Relaxed structures from a DFT study of the reaction O-H* + Ti(OMe)4 → O-Ti(OMe)3* + MeOH (first ligand exchange) on hydroxylated anatase TiO2(001), with 4.7 terminal OH per nm²

They can include metastable forms and reference structures, such as a clean host or a free molecule. Learned potentials proposed many of the starting structures, and made any amorphous part.

A slab (C3H20O81Ti37), relaxed in r2SCAN+rVV10 with the first 63 atoms held:
141
Lattice="11.3252 0 0 0 11.3252 0 0 0 32.5" pbc="T T F"
H 8.209 0.358 6
H 1.219 0.565 6.51
H 5.074 3.08 6.616
O 7.602 0.597 6.709
H 11.316 2.146 6.725
O 0.296 0.587 6.818
O 3.492 0.589 6.821
H 3.692 1.567 6.768
H 7.426 2.144 6.76
O 11.254 3.138 6.787
O 4.137 3.077 6.883
O 7.269 3.125 6.881
O 0.017 5.879 7.621
O 3.733 5.895 7.627
O 7.56 5.909 7.598
O 11.28 9.149 7.622
O 3.805 9.166 7.598
O 7.571 9.197 7.658
Ti 11.31 4.165 8.206
Ti 3.755 10.856 8.22
Ti 7.536 10.867 8.233
Ti 3.772 4.221 8.28
Ti 7.527 4.213 8.252
Ti 11.322 10.812 8.269
Ti -0.001 7.499 8.414
Ti 3.772 7.538 8.405
Ti 7.549 7.511 8.417
O 5.666 11.151 8.643
O 1.909 3.917 8.657
O 9.411 4.004 8.693
O 9.453 11.131 8.65
O 5.644 4.198 8.778
O 5.663 7.532 8.775
O 9.434 7.519 8.785
O 1.884 7.566 8.78
O 1.871 10.9 8.752
O 3.765 3.738 10.233
O 7.541 3.722 10.218
O 11.323 3.737 10.187
O 7.551 11.246 10.197
O 11.315 11.25 10.237
O 3.781 11.277 10.204
O 3.774 7.502 10.328
O 7.546 7.479 10.333
O 11.324 7.494 10.337
Ti 1.874 3.714 10.639
Ti 9.431 3.734 10.633
Ti 5.655 11.305 10.639
Ti 9.438 11.298 10.65
Ti 5.659 3.75 10.664
Ti 1.887 7.501 10.727
Ti 5.658 7.518 10.728
Ti 9.437 7.509 10.728
Ti 1.89 11.271 10.658
O 1.876 1.839 11.058
O 5.665 1.846 11.06
O 9.434 1.844 11.06
O 1.883 5.615 11.093
O 5.657 5.631 11.125
O 9.435 5.617 11.103
O 1.894 9.389 11.119
O 5.66 9.404 11.093
O 9.427 9.398 11.096
O 5.641 11.294 12.622
O 9.427 11.298 12.635
O 1.89 3.713 12.666
O 5.662 3.722 12.697
O 9.417 3.719 12.672
O 1.912 7.497 12.691
O 5.661 7.526 12.684
O 9.417 7.507 12.688
O 1.875 11.292 12.652
Ti 1.889 9.409 13.031
Ti 5.653 9.416 13.022
Ti 9.42 9.419 13.019
Ti 5.636 1.849 13.087
Ti 1.859 1.857 13.104
Ti 9.421 1.872 13.093
Ti 1.902 5.598 13.119
Ti 5.676 5.611 13.126
Ti 9.45 5.606 13.124
O 3.773 9.399 13.425
O 7.535 9.399 13.415
O 11.317 9.352 13.376
O 3.75 1.795 13.524
O 7.528 1.774 13.52
O 11.299 1.805 13.53
O 0.015 5.594 13.519
O 3.793 5.615 13.554
O 7.562 5.616 13.556
O 1.881 9.458 14.976
O 5.655 9.465 14.986
O 9.424 9.472 14.961
O 5.634 1.643 15.054
O 1.876 1.757 15.104
O 9.386 1.796 15.099
O 1.906 5.8 15.071
O 9.461 5.807 15.071
O 5.684 5.943 15.053
Ti 11.315 9.347 15.264
Ti 3.766 9.434 15.338
Ti 7.544 9.425 15.329
Ti 3.755 1.439 15.502
Ti 7.541 1.438 15.486
Ti 11.295 1.569 15.525
Ti 0.024 5.784 15.533
Ti 3.798 6.108 15.523
Ti 7.573 6.091 15.53
O 11.31 7.665 15.859
O 11.303 11.164 15.883
O 0.012 3.85 15.991
O 3.742 7.816 16.138
O 7.592 7.808 16.13
O 3.726 11.094 16.129
O 7.557 11.097 16.108
O 3.864 2.521 16.987
O 7.299 2.518 16.988
H 4.025 4.135 16.974
H 7.546 4.087 17.017
O 3.901 5.118 16.98
O 7.588 5.082 16.978
H 6.387 2.488 17.316
O 11.142 1.874 17.467
O 0.198 5.728 17.54
H 3.069 2.686 17.551
Ti 0.175 3.793 17.857
H 11.107 1.122 18.062
H 1.086 7.394 18.355
H 10.631 7.39 18.369
O 1.864 3.501 18.512
C 0.198 6.775 18.496
O 10.386 3.918 19.252
H 2.95 5.042 19.344
H 8.654 5.032 19.333
H 8.437 3.276 19.369
H 0.202 6.344 19.5
C 2.475 4.104 19.641
C 9.071 4.097 19.715
H 3.241 3.429 20.032
H 1.737 4.289 20.427
H 9.076 4.114 20.808

A slab (C3H20O81Ti37), relaxed in r2SCAN+rVV10 with the first 63 atoms held:
141
Lattice="11.3252 0 0 0 11.3252 0 0 0 32.5" pbc="T T F"
H 8.209 0.358 6
H 1.219 0.565 6.51
H 5.074 3.08 6.616
O 7.602 0.597 6.709
H 11.316 2.146 6.725
O 0.296 0.587 6.818
O 3.492 0.589 6.821
H 3.692 1.567 6.768
H 7.426 2.144 6.76
O 11.254 3.138 6.788
O 4.137 3.077 6.883
O 7.269 3.125 6.881
O 0.017 5.879 7.621
O 3.733 5.895 7.627
O 7.56 5.909 7.598
O 11.28 9.149 7.622
O 3.805 9.166 7.598
O 7.571 9.197 7.658
Ti 11.31 4.165 8.206
Ti 3.755 10.856 8.22
Ti 7.536 10.867 8.233
Ti 3.772 4.221 8.28
Ti 7.527 4.213 8.252
Ti 11.322 10.812 8.269
Ti -0.001 7.499 8.414
Ti 3.772 7.538 8.405
Ti 7.549 7.511 8.417
O 9.453 11.131 8.65
O 5.666 11.151 8.643
O 1.91 3.917 8.657
O 9.411 4.004 8.693
O 5.644 4.198 8.778
O 5.663 7.532 8.775
O 9.434 7.519 8.785
O 1.884 7.566 8.78
O 1.871 10.9 8.752
O 3.765 3.738 10.233
O 7.541 3.722 10.218
O 11.323 3.737 10.187
O 7.551 11.246 10.197
O 11.315 11.25 10.237
O 3.781 11.277 10.204
O 3.774 7.502 10.328
O 7.546 7.479 10.333
O 11.324 7.494 10.337
Ti 1.874 3.714 10.639
Ti 9.431 3.734 10.633
Ti 5.655 11.305 10.639
Ti 9.438 11.298 10.65
Ti 5.659 3.75 10.664
Ti 1.887 7.501 10.727
Ti 5.658 7.518 10.728
Ti 9.437 7.51 10.728
Ti 1.89 11.271 10.658
O 1.876 1.839 11.058
O 5.665 1.846 11.06
O 9.434 1.844 11.06
O 1.883 5.615 11.093
O 5.657 5.632 11.125
O 9.435 5.617 11.103
O 1.894 9.389 11.119
O 5.66 9.404 11.093
O 9.427 9.398 11.096
O 5.651 11.285 12.605
O 9.442 11.3 12.641
O 1.883 3.721 12.668
O 5.661 3.722 12.698
O 9.424 3.726 12.673
O 1.907 7.501 12.691
O 5.66 7.52 12.694
O 9.402 7.51 12.682
O 1.895 11.297 12.654
Ti 1.899 9.416 13.032
Ti 5.661 9.41 13.025
Ti 9.427 9.422 13.022
Ti 5.658 1.829 13.079
Ti 1.886 1.863 13.114
Ti 9.448 1.876 13.104
Ti 1.874 5.605 13.117
Ti 5.655 5.595 13.121
Ti 9.42 5.61 13.111
O 0 9.363 13.378
O 3.783 9.413 13.429
O 7.542 9.42 13.422
O 3.773 1.827 13.535
O 7.562 1.801 13.509
O 11.324 1.813 13.543
O 3.77 5.63 13.546
O 11.312 5.615 13.513
O 7.526 5.624 13.561
O 5.68 1.429 14.973
O 9.422 5.835 15.05
O 5.663 9.446 14.991
O 9.433 9.416 14.966
O 1.893 9.467 14.975
O 1.905 1.743 15.105
O 9.414 1.795 15.118
O 1.883 5.799 15.08
O 5.636 5.819 15.104
Ti 0.001 9.352 15.269
Ti 3.774 9.421 15.345
Ti 7.55 9.405 15.338
Ti 3.8 1.405 15.511
Ti 7.558 1.395 15.467
Ti 0.016 1.568 15.537
Ti 11.289 5.802 15.516
Ti 3.76 6.065 15.511
Ti 7.538 6.059 15.543
O 0.038 7.677 15.866
O 11.3 11.166 15.901
O 0.04 3.898 15.979
O 3.741 7.762 16.104
O 7.555 7.772 16.135
O 7.619 11.055 16.131
O 3.743 11.052 16.164
O 4.138 2.459 16.917
O 7.16 2.508 16.893
H 4.044 3.459 16.929
H 7.493 4.057 17.006
O 3.712 4.976 16.981
O 7.616 5.047 16.993
H 6.205 2.488 17.102
O 0.011 1.921 17.483
H 2.901 4.823 17.525
O 10.951 5.757 17.501
Ti 0.019 3.884 17.856
H 9.57 7.217 17.94
H 11.149 1.193 18.079
C 10.468 6.769 18.369
O 1.709 4.079 18.53
H 11.233 7.537 18.495
H 2.791 2.468 19.227
O 10.201 3.703 19.226
H 8.461 2.6 19.256
H 10.228 6.32 19.334
H 8.258 4.354 19.392
C 2.33 3.386 19.6
C 8.888 3.51 19.686
H 3.107 4.023 20.029
H 1.599 3.146 20.378
H 8.899 3.425 20.776

A slab (C3H20O81Ti37), relaxed in r2SCAN+rVV10 with the first 63 atoms held:
141
Lattice="11.3252 0 0 0 11.3252 0 0 0 32.5" pbc="T T F"
H 8.209 0.358 6
H 1.219 0.565 6.51
H 5.074 3.08 6.616
O 7.602 0.597 6.709
H 11.316 2.146 6.725
O 0.296 0.587 6.818
O 3.492 0.589 6.821
H 3.692 1.567 6.768
H 7.426 2.144 6.76
O 11.254 3.138 6.788
O 4.137 3.077 6.883
O 7.269 3.125 6.881
O 0.017 5.879 7.621
O 3.733 5.895 7.627
O 7.56 5.909 7.598
O 11.28 9.149 7.622
O 3.805 9.166 7.598
O 7.571 9.197 7.658
Ti 11.31 4.165 8.206
Ti 3.755 10.856 8.22
Ti 7.536 10.867 8.233
Ti 3.772 4.221 8.28
Ti 7.527 4.213 8.252
Ti 11.322 10.812 8.269
Ti -0.001 7.499 8.414
Ti 3.772 7.538 8.405
Ti 7.549 7.511 8.417
O 9.453 11.131 8.65
O 5.666 11.151 8.643
O 1.91 3.917 8.657
O 9.411 4.004 8.693
O 5.644 4.198 8.778
O 5.663 7.532 8.775
O 9.434 7.519 8.785
O 1.884 7.566 8.78
O 1.871 10.9 8.752
O 3.765 3.738 10.233
O 7.541 3.722 10.218
O 11.323 3.737 10.187
O 7.551 11.246 10.197
O 11.315 11.25 10.237
O 3.781 11.277 10.204
O 3.774 7.502 10.328
O 7.546 7.479 10.333
O 11.324 7.494 10.337
Ti 1.874 3.714 10.639
Ti 9.431 3.734 10.633
Ti 5.655 11.305 10.639
Ti 9.438 11.298 10.65
Ti 5.659 3.75 10.664
Ti 1.887 7.501 10.727
Ti 5.658 7.518 10.728
Ti 9.437 7.51 10.728
Ti 1.89 11.271 10.658
O 1.876 1.839 11.058
O 5.665 1.846 11.06
O 9.434 1.844 11.06
O 1.883 5.615 11.093
O 5.657 5.632 11.125
O 9.435 5.617 11.103
O 1.894 9.389 11.119
O 5.66 9.404 11.093
O 9.427 9.398 11.096
O 5.654 11.3 12.628
O 9.428 11.282 12.609
O 1.886 3.726 12.673
O 5.651 3.728 12.691
O 9.432 3.721 12.683
O 1.876 7.512 12.67
O 5.665 7.521 12.696
O 9.431 7.506 12.695
O 1.893 11.294 12.656
Ti 1.885 9.416 13.04
Ti 5.658 9.418 13.031
Ti 9.432 9.403 13.03
Ti 5.657 1.846 13.112
Ti 9.43 1.832 13.078
Ti 1.893 1.863 13.106
Ti 1.879 5.614 13.096
Ti 5.658 5.596 13.117
Ti 9.435 5.579 13.123
O 3.772 9.417 13.431
O 7.546 9.434 13.429
O 11.32 9.414 13.43
O 0.001 1.823 13.511
O 7.546 1.847 13.526
O 3.773 5.629 13.531
O 3.766 1.834 13.56
O 7.541 5.621 13.56
O 11.318 5.601 13.552
O 9.442 1.414 14.969
O 1.893 6.037 14.995
O 1.884 9.379 14.989
O 5.66 9.431 14.979
O 9.432 9.428 14.984
O 5.679 1.605 15.056
O 1.855 1.701 15.093
O 5.632 5.809 15.107
O 9.44 5.801 15.099
Ti 7.544 9.42 15.349
Ti 3.772 9.427 15.352
Ti 11.321 9.399 15.35
Ti 3.779 1.437 15.549
Ti 7.561 1.394 15.499
Ti 11.317 1.387 15.468
Ti 0.01 6.078 15.523
Ti 3.766 6.111 15.49
Ti 7.548 6.063 15.528
O 3.808 7.78 16.143
O 7.549 7.755 16.121
O 0.034 11.045 16.138
O 3.748 11.055 16.145
O 11.287 7.771 16.155
O 7.536 11.035 16.169
O 7.82 2.505 16.867
O 10.928 2.546 16.854
O 0.294 5.021 16.93
O 3.408 5.012 16.929
O 3.839 2.464 16.97
H 3.774 3.454 17.04
H 7.634 3.477 16.969
H 0.068 4.047 16.975
O 7.505 5.077 17.024
H 9.976 2.566 17.068
H 2.457 4.985 17.144
H 9.081 8.74 18.271
Ti 7.432 5.822 18.763
H 3.899 6.736 18.815
H 10.582 7.945 18.792
O 5.941 6.772 18.93
O 8.889 6.82 18.986
C 9.521 8.07 19.018
C 4.689 7.083 19.484
H 4.605 8.167 19.601
O 7.472 4.428 19.871
H 8.372 2.598 20.039
H 9.41 8.523 20.007
H 4.57 6.605 20.46
C 8.279 3.535 20.593
H 9.276 3.956 20.756
H 7.817 3.328 21.562

A slab (C4H24O82Ti37), relaxed in r2SCAN+rVV10 with the first 63 atoms held:
147
Lattice="11.3252 0 0 0 11.3252 0 0 0 30" pbc="T T F"
H 8.209 0.358 6
H 1.219 0.565 6.51
H 5.074 3.08 6.616
O 7.602 0.597 6.709
H 11.316 2.146 6.725
O 0.296 0.587 6.818
O 3.492 0.589 6.821
H 3.692 1.567 6.768
H 7.426 2.144 6.76
O 11.254 3.138 6.787
O 4.137 3.077 6.883
O 7.269 3.125 6.881
O 0.017 5.879 7.621
O 3.733 5.895 7.627
O 7.56 5.909 7.598
O 11.28 9.149 7.622
O 3.805 9.166 7.598
O 7.571 9.197 7.658
Ti 11.31 4.165 8.206
Ti 3.755 10.856 8.22
Ti 7.536 10.867 8.233
Ti 3.772 4.221 8.28
Ti 7.527 4.213 8.252
Ti 11.322 10.812 8.269
Ti -0.001 7.499 8.414
Ti 3.772 7.538 8.405
Ti 7.549 7.511 8.417
O 5.666 11.151 8.643
O 1.909 3.917 8.657
O 9.411 4.004 8.693
O 9.453 11.131 8.65
O 5.644 4.198 8.778
O 5.663 7.532 8.775
O 9.434 7.519 8.785
O 1.884 7.566 8.78
O 1.871 10.9 8.752
O 3.765 3.738 10.233
O 7.541 3.722 10.218
O 11.323 3.737 10.187
O 7.551 11.246 10.197
O 11.315 11.25 10.237
O 3.781 11.277 10.204
O 3.774 7.502 10.328
O 7.546 7.479 10.333
O 11.324 7.494 10.337
Ti 1.874 3.714 10.639
Ti 9.431 3.734 10.633
Ti 5.655 11.305 10.639
Ti 9.438 11.298 10.65
Ti 5.659 3.75 10.664
Ti 1.887 7.501 10.727
Ti 5.658 7.518 10.728
Ti 9.437 7.509 10.728
Ti 1.89 11.271 10.658
O 1.876 1.839 11.058
O 5.665 1.846 11.059
O 9.434 1.844 11.06
O 1.883 5.615 11.093
O 5.657 5.631 11.125
O 9.435 5.617 11.103
O 1.894 9.389 11.119
O 5.66 9.404 11.093
O 9.427 9.398 11.096
O 5.661 11.283 12.606
O 1.913 3.73 12.66
O 5.677 3.727 12.694
O 9.376 3.735 12.661
O 1.895 7.502 12.689
O 5.649 7.527 12.698
O 9.41 7.506 12.682
O 1.867 11.288 12.654
O 9.457 11.295 12.651
Ti 5.658 9.414 13.035
Ti 9.475 9.415 13.041
Ti 5.664 1.826 13.076
Ti 1.878 1.853 13.094
Ti 9.458 1.874 13.088
Ti 1.904 5.598 13.099
Ti 5.652 5.592 13.11
Ti 9.381 5.605 13.089
Ti 1.836 9.408 13.054
O 7.554 9.432 13.435
O 11.319 9.368 13.442
O 3.761 9.451 13.443
O 3.794 1.827 13.502
O 7.561 1.785 13.507
O 11.317 1.889 13.467
O 11.299 5.602 13.487
O 3.778 5.653 13.527
O 7.515 5.664 13.556
O 5.68 1.456 14.988
O 1.922 1.709 15.026
O 9.451 9.299 15.004
O 1.86 9.383 15.027
O 5.661 9.447 15
O 9.411 1.865 15.11
O 9.409 5.742 15.057
O 1.895 5.784 15.052
O 5.625 5.752 15.115
Ti 3.759 9.443 15.331
Ti 7.557 9.4 15.33
Ti 11.274 5.69 15.414
Ti 3.789 1.433 15.477
Ti 7.567 1.416 15.457
Ti 0.008 1.694 15.519
Ti 3.761 6.07 15.511
Ti 11.311 9.443 15.463
Ti 7.515 6.045 15.558
O 0.161 3.79 15.698
O 11.263 11.228 15.67
O 0.067 7.51 15.992
O 3.768 7.75 16.077
O 7.529 7.75 16.13
O 3.72 11.066 16.146
O 7.661 11.061 16.097
H 0.643 3.686 16.535
O 4.007 2.534 16.862
O 7.183 2.535 16.886
H 3.827 3.5 17.023
O 7.577 5.088 17.047
H 6.232 2.536 17.098
H 7.5 4.094 17.066
O 3.641 5.094 17.091
O 0.359 1.951 17.341
O 11.03 5.614 17.462
O 11.205 9.376 17.502
H 0.787 1.213 17.781
H 9.894 3.92 17.779
H 3.042 5.469 17.753
Ti 0.07 7.462 17.927
H 10.32 11.177 17.983
C 10.521 4.61 18.341
C 10.913 10.392 18.45
H 2.685 9.2 18.48
O 1.736 7.363 18.612
H 0.024 4.055 18.784
H 8.276 6.809 18.808
H 8.421 8.576 18.831
H 0.523 10.815 18.835
H 3.718 7.816 18.874
C 2.735 8.261 19.042
H 9.934 5.088 19.125
O 10.165 7.541 19.238
C 8.759 7.652 19.312
H 10.368 9.959 19.29
H 2.613 8.476 20.108
H 8.459 7.67 20.363

A slab (C4H24O82Ti37), relaxed in r2SCAN+rVV10 with the first 63 atoms held:
147
Lattice="11.3252 0 0 0 11.3252 0 0 0 30" pbc="T T F"
H 8.209 0.358 6
H 1.219 0.565 6.51
H 5.074 3.08 6.616
O 7.602 0.597 6.709
H 11.316 2.146 6.725
O 0.296 0.587 6.818
O 3.492 0.589 6.821
H 3.692 1.567 6.768
H 7.426 2.144 6.76
O 11.254 3.138 6.787
O 4.137 3.077 6.883
O 7.269 3.125 6.881
O 0.017 5.879 7.621
O 3.733 5.895 7.627
O 7.56 5.909 7.598
O 11.28 9.149 7.622
O 3.805 9.166 7.598
O 7.571 9.197 7.658
Ti 11.31 4.165 8.206
Ti 3.755 10.856 8.22
Ti 7.536 10.867 8.233
Ti 3.772 4.221 8.28
Ti 7.527 4.213 8.252
Ti 11.322 10.812 8.269
Ti -0.001 7.499 8.414
Ti 3.772 7.538 8.405
Ti 7.549 7.511 8.417
O 5.666 11.151 8.643
O 1.909 3.917 8.657
O 9.411 4.004 8.693
O 9.453 11.131 8.65
O 5.644 4.198 8.778
O 5.663 7.532 8.775
O 9.434 7.519 8.785
O 1.884 7.566 8.78
O 1.871 10.9 8.752
O 3.765 3.738 10.233
O 7.541 3.722 10.218
O 11.323 3.737 10.187
O 7.551 11.246 10.197
O 11.315 11.25 10.237
O 3.781 11.277 10.204
O 3.774 7.502 10.328
O 7.546 7.479 10.333
O 11.324 7.494 10.337
Ti 1.874 3.714 10.639
Ti 9.431 3.734 10.633
Ti 5.655 11.305 10.639
Ti 9.438 11.298 10.65
Ti 5.659 3.75 10.664
Ti 1.887 7.501 10.727
Ti 5.658 7.518 10.728
Ti 9.437 7.509 10.728
Ti 1.89 11.271 10.658
O 1.876 1.839 11.058
O 5.665 1.846 11.059
O 9.434 1.844 11.06
O 1.883 5.615 11.093
O 5.657 5.631 11.125
O 9.435 5.617 11.103
O 1.894 9.389 11.119
O 5.66 9.404 11.093
O 9.427 9.398 11.096
O 5.656 11.285 12.61
O 1.909 3.732 12.658
O 5.674 3.73 12.698
O 9.393 3.737 12.66
O 1.887 7.495 12.692
O 5.651 7.53 12.688
O 9.419 7.501 12.682
O 1.86 11.286 12.657
O 9.46 11.296 12.65
Ti 5.65 9.418 13.032
Ti 9.474 9.416 13.037
Ti 1.878 1.849 13.095
Ti 5.659 1.832 13.081
Ti 9.464 1.874 13.088
Ti 1.895 5.592 13.1
Ti 5.661 5.602 13.103
Ti 9.405 5.604 13.095
Ti 1.825 9.405 13.057
O 3.753 9.437 13.442
O 7.547 9.427 13.426
O 11.313 9.36 13.439
O 3.791 1.818 13.501
O 7.562 1.784 13.505
O 11.318 1.898 13.466
O 11.314 5.61 13.531
O 3.771 5.654 13.517
O 7.535 5.653 13.542
O 5.68 1.499 15.003
O 1.92 1.721 15.024
O 9.44 9.296 14.984
O 1.849 9.366 15.031
O 5.657 9.435 14.997
O 9.414 1.866 15.11
O 1.916 5.736 15.103
O 9.412 5.732 15.075
O 5.642 5.865 15.057
Ti 3.746 9.424 15.33
Ti 7.546 9.397 15.319
Ti 3.783 1.413 15.485
Ti 7.575 1.416 15.45
Ti 0.016 1.699 15.526
Ti 11.278 5.698 15.479
Ti 3.753 6.078 15.481
Ti 7.52 6.058 15.531
Ti 11.29 9.441 15.47
O 11.282 11.23 15.63
O 0.154 3.792 15.758
O 0.075 7.516 16.052
O 3.772 7.752 16.094
O 7.553 7.752 16.134
O 3.72 11.05 16.141
O 7.655 11.06 16.079
H 0.607 3.675 16.61
O 3.944 2.459 16.915
O 7.23 2.503 16.925
H 3.845 3.448 16.988
H 7.433 4.072 17.029
O 3.943 5.042 17.022
O 7.43 5.072 17.014
H 6.299 2.426 17.193
O 0.338 1.907 17.356
H 4.83 5.143 17.399
O 10.932 5.63 17.486
O 10.916 9.422 17.452
H 0.748 1.162 17.804
H 9.833 3.902 17.758
H 10.073 11.277 17.777
Ti 11.061 7.526 17.979
C 10.426 4.605 18.341
C 10.459 10.431 18.342
H 2.579 9.023 18.456
H 3.169 7.362 18.673
H 11.257 4.071 18.805
H 7.801 6.664 18.795
H 7.798 8.434 18.88
O 1.162 7.637 19.04
H 9.675 10.022 18.98
H 11.286 10.757 18.982
H 9.803 5.059 19.112
O 9.645 7.541 19.065
C 2.484 8.116 19.065
C 8.257 7.527 19.286
H 2.755 8.355 20.097
H 8.07 7.484 20.362

A slab (C4H24O82Ti37), relaxed in r2SCAN+rVV10 with the first 63 atoms held:
147
Lattice="11.3252 0 0 0 11.3252 0 0 0 30" pbc="T T F"
H 8.209 0.358 6
H 1.219 0.565 6.51
H 5.074 3.08 6.616
O 7.602 0.597 6.709
H 11.316 2.146 6.725
O 0.296 0.587 6.818
O 3.492 0.589 6.821
H 3.692 1.567 6.768
H 7.426 2.144 6.76
O 11.254 3.138 6.787
O 4.137 3.077 6.883
O 7.269 3.125 6.881
O 0.017 5.879 7.621
O 3.733 5.895 7.627
O 7.56 5.909 7.598
O 11.28 9.149 7.622
O 3.805 9.166 7.598
O 7.571 9.197 7.658
Ti 11.31 4.165 8.206
Ti 3.755 10.856 8.22
Ti 7.536 10.867 8.233
Ti 3.772 4.221 8.28
Ti 7.527 4.213 8.252
Ti 11.322 10.812 8.269
Ti -0.001 7.499 8.414
Ti 3.772 7.538 8.405
Ti 7.549 7.511 8.417
O 5.666 11.151 8.643
O 1.909 3.917 8.657
O 9.411 4.004 8.693
O 9.453 11.131 8.65
O 5.644 4.198 8.778
O 5.663 7.532 8.775
O 9.434 7.519 8.785
O 1.884 7.566 8.78
O 1.871 10.9 8.752
O 3.765 3.738 10.233
O 7.541 3.722 10.218
O 11.323 3.737 10.187
O 7.551 11.246 10.197
O 11.315 11.25 10.237
O 3.781 11.277 10.204
O 3.774 7.502 10.328
O 7.546 7.479 10.333
O 11.324 7.494 10.337
Ti 1.874 3.714 10.639
Ti 9.431 3.734 10.633
Ti 5.655 11.305 10.639
Ti 9.438 11.298 10.65
Ti 5.659 3.75 10.664
Ti 1.887 7.501 10.727
Ti 5.658 7.518 10.728
Ti 9.437 7.509 10.728
Ti 1.89 11.271 10.658
O 1.876 1.839 11.058
O 5.665 1.846 11.059
O 9.434 1.844 11.06
O 1.883 5.615 11.093
O 5.657 5.631 11.125
O 9.435 5.617 11.103
O 1.894 9.389 11.119
O 5.66 9.404 11.093
O 9.427 9.398 11.096
O 5.661 11.284 12.607
O 1.913 3.729 12.661
O 5.67 3.727 12.695
O 9.371 3.734 12.659
O 1.893 7.503 12.689
O 5.648 7.528 12.698
O 9.409 7.507 12.682
O 1.867 11.288 12.653
O 9.456 11.294 12.652
Ti 5.66 9.414 13.036
Ti 9.478 9.414 13.044
Ti 5.662 1.826 13.077
Ti 1.877 1.852 13.095
Ti 9.457 1.873 13.088
Ti 1.903 5.598 13.099
Ti 5.645 5.592 13.11
Ti 9.37 5.604 13.085
Ti 1.838 9.408 13.053
O 7.558 9.432 13.438
O 11.321 9.369 13.446
O 3.764 9.451 13.443
O 3.79 1.826 13.504
O 7.559 1.785 13.507
O 11.314 1.885 13.469
O 11.293 5.597 13.478
O 3.774 5.653 13.528
O 7.507 5.664 13.554
O 5.677 1.464 14.991
O 1.917 1.698 15.027
O 9.4 5.742 15.049
O 1.889 5.788 15.048
O 9.457 9.301 15.011
O 1.865 9.389 15.023
O 5.664 9.448 15.001
O 9.41 1.862 15.109
O 5.62 5.76 15.116
Ti 3.764 9.447 15.332
Ti 7.562 9.403 15.332
Ti 11.264 5.681 15.396
Ti 3.786 1.437 15.479
Ti 7.565 1.419 15.458
Ti 0.004 1.686 15.521
Ti 3.756 6.078 15.515
Ti 11.322 9.438 15.468
Ti 7.509 6.05 15.559
O 0.159 3.788 15.685
O 11.254 11.222 15.697
O 0.064 7.501 15.984
O 3.764 7.759 16.085
O 7.53 7.755 16.134
O 3.724 11.07 16.149
O 7.657 11.064 16.099
H 0.627 3.684 16.531
O 3.992 2.545 16.861
O 7.185 2.542 16.887
H 3.804 3.507 17.028
O 7.574 5.097 17.05
H 6.234 2.548 17.096
H 7.502 4.104 17.069
O 3.62 5.108 17.092
O 0.35 1.975 17.341
O 10.976 5.608 17.443
O 0.015 9.35 17.512
H 3.024 5.529 17.733
H 0.796 1.254 17.792
H 9.905 3.875 17.757
Ti 0.128 7.421 17.912
H 10.52 11.144 18.114
C 10.458 4.617 18.328
C 11.194 10.371 18.483
O 1.805 7.159 18.55
H 3.273 8.599 18.689
H 0.85 10.807 18.702
H 8.326 7.014 18.809
H 11.28 4.124 18.851
H 8.616 8.76 18.938
H 9.794 5.095 19.049
O 10.271 7.564 19.259
C 2.678 7.946 19.335
C 8.879 7.783 19.357
H 10.797 9.943 19.406
H 3.354 7.288 19.886
H 2.123 8.555 20.055
H 8.589 7.759 20.41
